Computed values

Within PBE+D3, ordered InSe<sub>0.5</sub>S<sub>0.5</sub> [P-6m2, no. 187] (-0.8% equibiaxial strain in (0001)) is found to have a cell volume per atom of 28.3 Å^3/atom.

Within AM05+U, sulvanite Cu3NbS4 [P-43m] is found to have a harmonic average of the effective mass of holes over crystal directions of 0.767 m_0.